{"compound": "Ir1 Mg2 Si2", "space_group": "P4/mbm", "system": "neutral V_Mg, 40-atom simulation cell", "method": "r2SCAN meta-GGA", "average outward movement of the atoms coordinating the defect site [angstrom]": -0.036, "maximum displacement of a host atom from its unrelaxed position [angstrom]": 0.198}
{"compound": "Al5 Mo2 Ru1", "space_group": "P4/mmm", "system": "neutral V_Ru, 32-atom simulation cell", "method": "r2SCAN meta-GGA", "average outward movement of the atoms coordinating the defect site [angstrom]": -0.034, "maximum displacement of a host atom from its unrelaxed position [angstrom]": 0.114}
{"compound": "Ga1 Nb5 Sn2", "space_group": "C2/c", "system": "neutral V_Nb (15-fold site), 32-atom simulation cell", "method": "DFT (PBEsol)", "average outward movement of the atoms coordinating the defect site [angstrom]": -0.001, "maximum displacement of a host atom from its unrelaxed position [angstrom]": 0.209}
{"compound": "Cu3 Ga1 Sr4", "space_group": "Pmm2", "system": "neutral V_Sr (next to 7 Cu and 6 Sr), 32-atom simulation cell", "method": "r2SCAN meta-GGA", "average outward movement of the atoms coordinating the defect site [angstrom]": -0.050, "maximum displacement of a host atom from its unrelaxed position [angstrom]": 0.281}
{"compound": "Cu2 Pd1 Si1 Te4", "space_group": "I-42m", "system": "neutral Cu_Si, 32-atom simulation cell", "method": "r2SCAN meta-GGA", "average outward movement of the atoms coordinating the defect site [angstrom]": -0.013, "maximum displacement of a host atom from its unrelaxed position [angstrom]": 0.062}
{"compound": "La1 O6 Sb1 Sr2", "space_group": "P2_1/c", "system": "neutral V_Sb, 40-atom simulation cell", "method": "r2SCAN meta-GGA", "average outward movement of the atoms coordinating the defect site [angstrom]": 0.170, "maximum displacement of a host atom from its unrelaxed position [angstrom]": 0.510}
{"compound": "Co1 Ga1 Se8 V3", "space_group": "R3m", "system": "neutral Vac_V, 26-atom simulation cell", "method": "DFT (PBEsol)", "average outward movement of the atoms coordinating the defect site [angstrom]": -0.025, "maximum displacement of a host atom from its unrelaxed position [angstrom]": 0.225}
{"compound": "In3 N8 Sc3 Y2", "space_group": "Cmm2", "system": "neutral V_N (next to 3 In, 1 Sc and 2 Y), 32-atom simulation cell", "method": "r2SCAN meta-GGA", "average outward movement of the atoms coordinating the defect site [angstrom]": 0.010, "maximum displacement of a host atom from its unrelaxed position [angstrom]": 0.114}
{"compound": "C2 Hf5 N4 V1", "space_group": "P3m1", "system": "neutral Vac_N (site 3 of 4), 48-atom simulation cell", "method": "r2SCAN meta-GGA", "average outward movement of the atoms coordinating the defect site [angstrom]": 0.020}
{"compound": "Zr2Ti3NbN6", "space_group": "Pmm2", "system": "neutral Zr vacancy (site 2 of 2), 48-atom cell", "method": "r2SCAN meta-GGA", "average outward movement of the atoms coordinating the defect site [angstrom]": 0.020, "maximum displacement of a host atom from its unrelaxed position [angstrom]": 0.148}
{"compound": "Cu2 Sc1 Si1", "space_group": "Cmcm", "system": "neutral V_Cu, 32-atom simulation cell", "method": "r2SCAN meta-GGA", "average outward movement of the atoms coordinating the defect site [angstrom]": 0.009, "maximum displacement of a host atom from its unrelaxed position [angstrom]": 0.326}
{"compound": "Ni8 Ru1", "space_group": "I4/mmm", "system": "neutral V_Ni (next to 10 Ni and 2 Ru), 27-atom simulation cell", "method": "r2SCAN meta-GGA", "average outward movement of the atoms coordinating the defect site [angstrom]": -0.022, "maximum displacement of a host atom from its unrelaxed position [angstrom]": 0.084}
{"compound": "Bi3 Ge2 Sb1 Te8", "space_group": "P1", "system": "neutral Ge_Te (site 8 of 8), 28-atom simulation cell", "method": "r²SCAN+rVV10", "average outward movement of the atoms coordinating the defect site [angstrom]": -0.177, "maximum displacement of a host atom from its unrelaxed position [angstrom]": 0.469}
{"compound": "Ge7Si5C2", "space_group": "R3m", "system": "neutral Si vacancy (next to 4 Ge), 42-atom cell", "method": "r2SCAN meta-GGA", "average outward movement of the atoms coordinating the defect site [angstrom]": -0.208, "maximum displacement of a host atom from its unrelaxed position [angstrom]": 0.596}
{"compound": "O8 Ti3 W1", "space_group": "C2/m", "system": "neutral V_Ti (site 2 of 2), 36-atom simulation cell", "method": "r2SCAN meta-GGA", "average outward movement of the atoms coordinating the defect site [angstrom]": 0.144, "maximum displacement of a host atom from its unrelaxed position [angstrom]": 0.210}
{"compound": "F7 K3 Si1", "space_group": "P4/mbm", "system": "neutral V_F (3-fold site), 44-atom simulation cell", "method": "r2SCAN meta-GGA", "average outward movement of the atoms coordinating the defect site [angstrom]": -0.111, "maximum displacement of a host atom from its unrelaxed position [angstrom]": 0.111}
{"compound": "Ag5 Cu6 Ni1 Sn4", "space_group": "Pm", "system": "neutral V_Sn (next to 8 Ag and 4 Cu), 32-atom simulation cell", "method": "DFT (PBEsol)", "average outward movement of the atoms coordinating the defect site [angstrom]": -0.109, "maximum displacement of a host atom from its unrelaxed position [angstrom]": 0.444}
{"compound": "K3AuSe2", "space_group": "R-3c", "system": "neutral Se-on-Au antisite, 24-atom cell", "method": "r2SCAN meta-GGA", "average outward movement of the atoms coordinating the defect site [angstrom]": 0.198, "maximum displacement of a host atom from its unrelaxed position [angstrom]": 0.198}
{"compound": "C2 Mo3 N2 Nb1", "space_group": "P-6m2", "system": "neutral V_C, 32-atom simulation cell", "method": "r2SCAN meta-GGA", "average outward movement of the atoms coordinating the defect site [angstrom]": 0.065, "maximum displacement of a host atom from its unrelaxed position [angstrom]": 0.103}
{"compound": "SrYCuS3", "space_group": "Cmcm", "system": "neutral Y vacancy, 36-atom cell", "method": "r2SCAN meta-GGA", "average outward movement of the atoms coordinating the defect site [angstrom]": 0.072, "maximum displacement of a host atom from its unrelaxed position [angstrom]": 0.235}
{"compound": "Mo2 Te6 W1", "space_group": "P-6m2", "system": "neutral V_Te (site 3 of 3), 36-atom simulation cell", "method": "r²SCAN+rVV10", "average outward movement of the atoms coordinating the defect site [angstrom]": -0.192, "maximum displacement of a host atom from its unrelaxed position [angstrom]": 0.230}
{"compound": "Ba2In2O5", "space_group": "Pmm2", "system": "neutral Ba vacancy, 36-atom cell", "method": "r2SCAN meta-GGA", "average outward movement of the atoms coordinating the defect site [angstrom]": 0.182, "maximum displacement of a host atom from its unrelaxed position [angstrom]": 0.330}
{"compound": "CsSbCl6", "space_group": "R-3", "system": "neutral Cs vacancy, 32-atom cell", "method": "r2SCAN meta-GGA", "average outward movement of the atoms coordinating the defect site [angstrom]": -0.017, "maximum displacement of a host atom from its unrelaxed position [angstrom]": 0.074}
{"compound": "As1 Mn1 O6 Sr1", "space_group": "P312", "system": "neutral V_O, 27-atom simulation cell", "method": "r2SCAN meta-GGA", "average outward movement of the atoms coordinating the defect site [angstrom]": 0.290, "maximum displacement of a host atom from its unrelaxed position [angstrom]": 0.412}
{"compound": "MgZn6Te7", "space_group": "R3m", "system": "neutral Zn vacancy (site 5 of 6), 42-atom cell", "method": "r2SCAN meta-GGA", "average outward movement of the atoms coordinating the defect site [angstrom]": -0.126, "maximum displacement of a host atom from its unrelaxed position [angstrom]": 0.142}
{"compound": "Al1 Cu3 Pt1", "space_group": "R3m", "system": "neutral V_Pt, 35-atom simulation cell", "method": "r2SCAN meta-GGA", "average outward movement of the atoms coordinating the defect site [angstrom]": -0.048, "maximum displacement of a host atom from its unrelaxed position [angstrom]": 0.061}
{"compound": "Mg3MnN3", "space_group": "P3", "system": "neutral Mn vacancy, 42-atom cell", "method": "DFT (PBEsol)", "remark": "doubtful", "average outward movement of the atoms coordinating the defect site [angstrom]": 0.231, "maximum displacement of a host atom from its unrelaxed position [angstrom]": 0.945}
{"compound": "Ge7 Si1", "space_group": "Pm", "system": "neutral V_Ge (site 2 of 7), 32-atom simulation cell", "method": "r2SCAN meta-GGA", "average outward movement of the atoms coordinating the defect site [angstrom]": -0.283, "maximum displacement of a host atom from its unrelaxed position [angstrom]": 0.435}
{"compound": "Mg1 Pd4 Zn3", "space_group": "P4/mmm", "system": "neutral Pd_Zn (site 2 of 3), 32-atom simulation cell", "method": "r2SCAN meta-GGA", "average outward movement of the atoms coordinating the defect site [angstrom]": 0.013, "maximum displacement of a host atom from its unrelaxed position [angstrom]": 0.116}
{"compound": "Hf2 Mo1 S8 Sn1", "space_group": "C2/m", "system": "neutral Sn_Hf, 24-atom simulation cell", "method": "r2SCAN meta-GGA", "average outward movement of the atoms coordinating the defect site [angstrom]": 0.028, "maximum displacement of a host atom from its unrelaxed position [angstrom]": 0.225}
{"compound": "Hg2SnGeAs4", "space_group": "I-4", "system": "neutral Hg-on-As antisite, 32-atom cell", "method": "r2SCAN meta-GGA", "average outward movement of the atoms coordinating the defect site [angstrom]": 0.179, "maximum displacement of a host atom from its unrelaxed position [angstrom]": 0.405}
{"compound": "Fe1 Ni5 Pd2", "space_group": "Pbam", "system": "neutral Fe_Ni (site 3 of 3), 32-atom simulation cell", "method": "r2SCAN meta-GGA", "average outward movement of the atoms coordinating the defect site [angstrom]": 0.008, "maximum displacement of a host atom from its unrelaxed position [angstrom]": 0.059}